Calculated properties

formula; case; method; remark; result
interstitial H near the a-Al2O3/a-InGaZnO4 interface; 4.5 Å from interface 1 in a-InGaZnO4, bonded to 1 O for q = +1 and to 1 Ga for q = -1; r²SCAN; "one site in one model; a metastable level in HSE06; the glass itself may hold the carrier; the H stays a proton, with its electrons on the stack's own atoms; the same calculation in HSE06 missed its lab check"; (0/-1) charge transition level above the a-InGaZnO4 VBM 0.15 eV
interstitial H near the a-SiO2/a-InGaZnO4 interface in structure model 2; 0.9 Å from interface 2 in a-SiO2, bonded to 1 O for q = +1 and to 1 Zn for q = -1; TASK; "one site in one model; one charge is only metastable; its depth differs with its charge; the same calculation in HSE06 missed its lab check"; (+1/0) charge transition level above the a-InGaZnO4 VBM 4.35 eV